Calculated properties

* W4Ge3Si5 (space group Cm), +3.6% biaxial strain in the (010) plane: AM05 cell volume per atom 14.8 Å³/atom